Hf2Zr3Ti3N8 (space group P2/m), -3% biaxial strain in the (001) plane by GGA-PBEsol => volume 10.3 A^3/atom
GeCO4 (space group P2) by WC (remark: doubtful) => hole eff. mass (directional harmonic avg.) 3.528 m0